Computed values

gas-phase formation of Pt(NH2)2F4 and HF from Pt(NH2)F5 and NH3 by protonolysis / ωB97M-V on a saddle from the learned potential OrbMol-v2 (remark: not checked against measurements; DFT didn't confirm this saddle; strong spin-orbit coupling is left out) / electronic energy of the singlet transition state relative to the separated reactants 1.0 kJ mol⁻¹
reaction Cu(acac) + HCl → CuH(acac)Cl in the gas phase, acac: acetylacetonate / r2SCAN-D4 on a saddle from the learned potential OrbMol-v2 (remark: not checked against measurements; DFT didn't confirm this saddle) / relative electronic energy of the TS, triplet path, referenced to infinitely separated reactants 122.7 kJ mol⁻¹
gas-phase abstraction Si(CH3)3(N(CH3)2) + F → Si(CH3)3(N(CH2)(CH3)) + HF / PW6B95-D3(BJ) on a saddle from the learned potential OrbMol-v2 (remark: not checked against measurements; DFT didn't confirm this saddle) / saddle-point electronic energy relative to the reactant asymptote on the doublet potential energy surface -19.9 kJ mol⁻¹
gas-phase reaction Ti(N(CH3)2)4 + SiH3NHSiH3 → Ti(N(SiH3)2)(N(CH3)2)3 + HN(CH3)2, second reactant: a molecular model of an imide bridge; surface modeled: silicon nitride / PBE0-D3(BJ) on a saddle from the learned potential OrbMol-v2 (remark: not checked against measurements; DFT didn't confirm this saddle) / electronic energy of the transition state for step 1 of 2 on the singlet pathway relative to the separated reactants 10.3 kJ mol⁻¹
gas-phase oxidative addition CuCp + CH4 → CuH(CH3)Cp / ωB97M-V on a saddle from the learned potential OrbMol-v2 (remark: not checked against measurements; DFT didn't confirm this saddle) / relative electronic energy of the TS, triplet path, referenced to infinitely separated reactants 320.1 kJ mol⁻¹
the gas-phase silylation MoI4 + Si2H6 → Mo(SiH3)I3 + SiH3I / r2SCAN-D4 on a saddle from the learned potential OrbMol-v2 (remark: not checked against measurements; DFT didn't confirm this saddle) / relative electronic energy of the TS, triplet path, referenced to infinitely separated reactants 91.7 kJ mol⁻¹